First-principles data

| Formula | Space group | Method | ρ_calc [g/cm3] | Formation energy with respect to competing phases [meV atom⁻¹] |
|---|---|---|---|---|
| neodymium bismuth sulfide NdBi3S6 | P21/m | r2SCAN+rVV10 | 6.25 | 2 |